{"formula": "KNaTaNbO6", "sg": "No. 47", "case": "under biaxial strain of -2.4% in the (100) plane", "xc": "PBEsol", "remark": "doubtful", "direction-averaged hole mass mh (harmonic mean) [mₑ]": 1.483}
{"formula": "C2Si5", "sg": "Imma", "xc": "PBE", "direction-averaged hole mass mh (harmonic mean) [mₑ]": 0.346}
{"formula": "ZnSnO2", "sg": "No. 99", "xc": "PBE+D3(BJ)", "remark": "doubtful", "direction-averaged hole mass mh (harmonic mean) [mₑ]": 1.086}
{"formula": "GeHf2O6", "sg": "No. 21", "case": "under biaxial strain of -1% in the (100) plane", "xc": "r²SCAN", "remark": "doubtful", "direction-averaged hole mass mh (harmonic mean) [mₑ]": 2.829}
{"formula": "RbAlPBr", "sg": "Cc", "case": "+1.5% biaxial strain in the (100) plane", "xc": "vdW-DF-C09", "direction-averaged hole mass mh (harmonic mean) [mₑ]": 1.727, "strain energy Es [meV atom⁻¹]": 1.466, "⟨σ∥⟩ (tension positive) [GPa]": 0.512}
{"formula": "ordered In0.75Ga0.25Te", "case": "2D sheet, in-plane εxx = εyy = +3%", "xc": "LDA", "remark": "doubtful", "direction-averaged hole mass mh (harmonic mean) [mₑ]": 1.263}
{"formula": "HfZr2GeO8", "sg": "No. 82", "xc": "PBE", "direction-averaged hole mass mh (harmonic mean) [mₑ]": 1.998}
{"formula": "CuNbO3", "sg": "No. 167", "case": "uniaxial strain ε = -1.2% along [1-100]", "xc": "LDA", "direction-averaged hole mass mh (harmonic mean) [mₑ]": 2.384, "strain energy Es [meV atom⁻¹]": 0.334, "σ (uniaxial, tension positive) [GPa]": -0.826}
{"formula": "Ba2NiWO6", "sg": "No. 225", "xc": "PBEsol", "remark": "doubtful", "direction-averaged hole mass mh (harmonic mean) [mₑ]": 0.725}
{"formula": "Pb2TiSnO6", "sg": "No. 123", "xc": "PBEsol", "direction-averaged hole mass mh (harmonic mean) [mₑ]": 0.493, "isotropic shear modulus μ (Hill approximation) [GPa]": 90.39, "polycrystalline Young's modulus (Hill) [GPa]": 231.5, "C11 [GPa]": 299.9, "C12 [GPa]": 119.9}
{"formula": "CsPbBrCl2", "sg": "P4/mmm", "xc": "PBE", "direction-averaged hole mass mh (harmonic mean) [mₑ]": 0.200}
{"formula": "MgCa2TeO6", "sg": "No. 225", "xc": "PBEsol", "remark": "doubtful", "direction-averaged hole mass mh (harmonic mean) [mₑ]": 1.043}